Simulation summary

crystal	system	theory	remark	result
Al-terminated RuAl(100) surface with one Al atom at 5.8 Å depth replaced by Pd	-	RPBE on rescaled rev-vdW-DF2 geometries	the same calculation in rev-vdW-DF2 missed its lab check on pure metals	substitution energy (Pd taken from solid Pd, Al returned to solid Al) 2.26 eV
Ge(111) surface with H termination	reaction PH3(g) + H* → PH2* + H2(g) (exchange with a surface group; the two bonds swap partners) at a surface Ge atom, surface supercell of 1.25 nm²	RPBE//r2SCAN+rVV10	not checked against measurements	activation barrier (from the adsorbed state) 2.00 eV; transition-state energy (relative to the separated reactants) 2.13 eV; reverse barrier (from the adsorbed products) 2.21 eV; overall barrier (largest rise from any state to a later one, desorption included) 2.13 eV
N-substituted SrHfO3 perovskite (2 N replacing O, 1 O vacancy, 8-f.u. cell)	stress-free P1 cell, most stable ordering found, pseudocubic frame with a ≤ b ≤ c	PBEsol on r2SCAN+rVV10 geometries	this method missed its lab check	optical permittivity along a 4.53; optical permittivity along b 4.71; optical permittivity along c 4.77
SiMe3(OEt) adsorbed on Si(100)-(2×1), with one OH and one H on each dimer, and every OH on the same side of the row	associative (non-dissociative) adsorption at 0.85 nm⁻²	r2SCAN+rVV10	-	deformation energy of the surface 0.24 eV; deformation energy of the adsorbate 0.08 eV; interaction energy of the deformed adsorbate and surface -1.06 eV; nonlocal dispersion term of the adsorption energy -0.33 eV